- orthorhombic Al2Ru3Ta [Cmmm]: BEEF-vdW density of states within about 0.2 eV of the Fermi level 0.343 states/eV per atom